optB88-vdW//rev-vdW-DF2 predicts that CHCC* on Rh(211) (remark: the same calculation in rev-vdW-DF2 missed its lab check) has a reaction energy of formation from gaseous CH4 and gaseous H2 of 3.49 eV.
DFT (r2SCAN) predicts that an interstitial C atom close to the interface between SiO2 and 4H-SiC(1-100) (0.2 Å into the 4H-SiC from interface 1, bonded to 1 C + 1 O at charge +2, bonded to 1 C + 1 O + 1 Si at charge -4, Fermi level at the VBM of 4H-SiC, against graphite) (remark: one site in one model; includes a wider rearrangement of the stack; probably a metastable form; not checked against measurements) has a formation energy of the 0 charge state of 0.88 eV.
rev-vdW-DF2 gives H atom adsorbed on Ru(0001) at a CN precoverage of 2.5 nm⁻² (1.59 nm² cell) (remark: this method missed its lab check on clean surfaces) a formation energy referenced to gas-phase H2 of -0.58 eV.
RPBE//rev-vdW-DF2 gives SiHF2 adsorbed on Si-terminated C54-TiSi2(111) (remark: the same calculation in rev-vdW-DF2 missed its lab check) a formation energy w.r.t. HF(g) + SiH4(g) + H2(g) of -2.18 eV.
r2SCAN+rVV10//rev-vdW-DF2 gives SiBrI2 adspecies on the Si termination of tetragonal MoSi2(112) (remark: the same calculation in rev-vdW-DF2 missed its lab check) an E_form using HBr, SiH4, HI and H2 gases as references of -3.72 eV.
r2SCAN+rVV10//rev-vdW-DF2 gives CH2CH* on Mo(110) (remark: the same calculation in rev-vdW-DF2 missed its lab check; some starts fell apart, so it may be short-lived) a reaction energy of formation from gaseous CH4 and gaseous H2 of 0.87 eV.
HISS gives O vacancy in the vicinity of the a-InGaZnO4/a-Al2O3 interface (6.6 Å into the amorphous InGaZnO4 from interface 2, at a site bonded to 2 Ga + 1 In + 1 Zn, Fermi level at the VBM of amorphous InGaZnO4, against O2 molecules) (remark: one site in one model; a lower structure may be missing; not checked against measurements) a formation energy of the +2 charge state of -2.92 eV.
optB88-vdW//rev-vdW-DF2 predicts that NiCl adsorbed on Al/Ni-terminated NiAl(110) precovered with 6.4 CH per nm² (0.94 nm² cell) (remark: the same calculation in rev-vdW-DF2 missed its lab check on clean surfaces; the surface itself rearranges; the layer rearranges into a lower form than its reference) has a formation energy w.r.t. Ni(s) + HCl(g) + H2(g) of -0.63 eV and an E_ads − E_ads(clean surface), positive if weaker of -0.04 eV.
DFT (r2SCAN) gives an O vacancy near the interface of SiO2 on Si(001) (model 3) (2.7 Å into the amorphous SiO2 from interface 1, at a site bonded to 2 Si, Fermi level at the VBM of Si, against O2 molecules) (remark: one site in one model; not checked against measurements) a formation energy of the +1 charge state of 9.08 eV and a formation energy of the 0 charge state of 5.62 eV.
r2SCAN+rVV10//rev-vdW-DF2 gives AlHF on the Al/Rh-terminated (110) surface of RhAl (remark: the same calculation in rev-vdW-DF2 missed its lab check; a bond is so stretched that an adsorbate may be little more than its pieces) a formation energy relative to Al(s) and HF(g) of -3.45 eV.
DFT (r2SCAN) gives O vacancy in the vicinity of the a-Al2O3/a-HfO2 interface (1.9 Å into the amorphous Al2O3 from interface 2, at a site bonded to 3 Al + 1 Hf, Fermi level at the VBM of amorphous HfO2, against O2 molecules) (remark: one site in one model; not checked against measurements) a formation energy of the 0 charge state of 6.42 eV.
HSE06 (relaxed in HSE06) predicts that interstitial oxygen in amorphous indium gallium oxide (In:Ga = 1:2) (at a site where it rests at charge 0 as a peroxide ion, with O bonded to Ga at 1.95 Å, In at 2.20 Å, and O bonded to Ga at 2.02 Å, In at 2.17 Å, Fermi level at the conduction band minimum, against ½O2) (remark: a learned potential made the glass; not checked against measurements, and a related check on crystals missed; one site in one model) has an energy required to form the defect in charge state 0 of 0.31 eV, an energy required to form the defect in charge state -1 of -0.43 eV and an energy required to form the defect in charge state -2 of -1.81 eV.
rev-vdW-DF2 predicts that Ti(NH3)Cl2 on the N/Ti-terminated (100) surface of TiN (remark: this method missed its lab check) has an E_f (vs. Ti(s), HCl(g), NH3(g), H2(g)) of -4.69 eV.
HISS gives interstitial Cl in amorphous InGaZnO4 (at a site where it rests at charge -1 as a chloride ion, with Cl bonded to Zn at 2.35 Å, Ga at 2.58 Å, In at 2.93 Å, In at 2.98 Å, Fermi level at the conduction band minimum, against ½Cl2) (remark: a learned potential made the glass; not checked against measurements; one site in one model) an energy required to form the defect in charge state -1 of -0.94 eV.
RPBE//rev-vdW-DF2 gives the NH adsorbate on the Si termination of TiSi(210) (axis convention b < c < a) (remark: the same calculation in rev-vdW-DF2 missed its lab check) a reaction energy of formation from gaseous NH3 and gaseous H2 of -0.41 eV.
DFT (r2SCAN) predicts that O vacancy in the vicinity of the a-InGaZn4O7/a-Al2O3 interface (1.9 Å into the amorphous Al2O3 from interface 1, at a site bonded to 4 Al, Fermi level at the VBM of amorphous InGaZn4O7, against O2 molecules) (remark: one site in one model; not converged with the cell's size; a lower structure may be missing; not checked against measurements) has a formation energy of the +2 charge state of 0.12 eV.